First-principles data

1. ScAlN2 in Cm: LDA (remark: doubtful: it relaxed to a cell whose proportions differ from the given one's by over 8%) volume 11 Å³/atom
2. NiO (nickel(II) oxide) in No. 225, (001) slab, 4.2 Å thick: PBE (remark: not the ground state; doubtful) mean distance to the nearest neighbour 2.061 Å, shortest distance between two atoms 2.061 Å
3. AuInSn2 in No. 187, zinc substituting for gold, 25% Zn doping: LAK (remark: doubtful) density of states within about 0.4 eV of the Fermi level 0.467 states/eV per atom
4. zinc-blende ZnS in No. 216, (110) slab, 5.7 Å thick: PBEsol surface energy 0.6 J/m2
5. TaNbO5 in No. 71, neutral missing oxygen atom (site 1 of 5), 42-atom host supercell: PBE (remark: doubtful: the moment doesn't fit the electron count, so bands are partly filled on this k-mesh) net spin moment of the cell 0.787 μB, largest spin moment on one atom 0.077 μB
6. ScHfSi in No. 194, (10-10) slab, 4.0 Å thick: PBE calculated band gap 0.0 eV
7. Sn4S5TeSe2 in No. 6: PET-OMAD-S (machine-learned potential) (remark: doubtful: it includes the strain energy of another functional's geometry) energy of mixing from Sn4S5Se3 and Sn4S5Te3 in the Pm structure 1.877 meV/atom
8. PtHg2GaPb2 in No. 166, zinc substituting for gallium, sublattice concentration 1/4: PBE density of states within about 0.4 eV of the Fermi level 0.374 states/eV per atom